Simulation summary

At the optB86b-vdW on r2SCAN geometries level, Li on the Ir site (Li(Ir)) in IrSi [Pnma, orthorhombic] (chemical potentials bounded by the elemental phases or spontaneous vacancy formation, competing compounds not considered) (remark: not checked against measurements) shows a defect formation energy of dissolved Li, Ir-rich chemical potentials, bulk Li reference of 0.34 eV and a defect formation energy of dissolved Li, Si-rich chemical potentials, bulk Li reference of -0.95 eV. At the r²SCAN level, Sc on the Ni site (Sc(Ni)) in Ni₃Si [Pm-3m, cubic] (chemical potentials bounded by the elemental phases or spontaneous vacancy formation, competing compounds not considered) (remark: not checked against measurements) shows a defect formation energy of dissolved Sc, Ni-rich chemical potentials, bulk Sc reference of 0.50 eV and a defect formation energy of dissolved Sc, Si-rich chemical potentials, bulk Sc reference of -0.08 eV. According to optB86b-vdW on r2SCAN geometries, W on the Ta site (W(Ta)) in Ta₅N₆ [P6₃/mcm, hexagonal] (most favorable crystallographically distinct site) (remark: not checked against measurements) has a heat of solution of tungsten (references: bulk W and bulk Ta) of 2.07 eV. At the RPBE on r2SCAN geometries level, Ca on Al's site in ScAl [Pm-3m] (rich limits set by the pure elements or spontaneous vacancies, ignoring other compounds) (remark: not checked against measurements) shows a defect formation energy of dissolved Ca, Sc-rich chemical potentials, bulk Ca reference of 1.19 eV and a defect formation energy of dissolved Ca, Al-rich chemical potentials, bulk Ca reference of 2.06 eV. At the RPBE on r2SCAN geometries level, Sc on the Si site (Sc(Si)) in NiSi₂ [Fm-3m, cubic] (remark: not checked against measurements) shows a heat of solution of scandium (references: bulk Sc and bulk Si) of -0.57 eV. At the PBEsol on r2SCAN geometries level, Na on Nb's site in Nb [Im-3m] (remark: not checked against measurements) shows a dissolution energy of Na, referenced to bulk Na of 3.07 eV. According to HSE06 on r2SCAN geometries, an excess Sn atom in non-crystalline ZrO₂ (charge q = +4, EF − E_VBM = Eg/2, mean of the per-cell minimum-energy sites) (remark: not checked against measurements; a learned potential made the glass; this method may prefer other sites) has an E_sol (ref. free Sn atom) of -4.06 eV. According to HSE06 on r2SCAN geometries, an excess Hf atom in non-crystalline InGaZnO₄ (charge q = +4, EF − E_VBM = Eg/2, mean of the per-cell minimum-energy sites) (remark: not checked against measurements; a learned potential made the glass) has an E_sol (ref. free Hf atom) of -15.66 eV.